rock-salt magnesium oxide, (H<sub>i</sub> + Ga<sub>Mg</sub>) complex, charge -1, spin 1/2, about C3v symmetry, nucleus: Mg with 1 H at 1.84 Å and 6 O at 2.11 to 2.25 Å, 2.88 Å from the atom with the most spin, mean of 3 alike; PBEsol on HSE06 geometries (remark: this charge is never the stable one; the isotropic part lacks core polarization); isotropic ²⁵Mg hyperfine coupling a: -1.14 MHz; axial ²⁵Mg hyperfine coupling b (A∥ = a + 2b): -0.40 MHz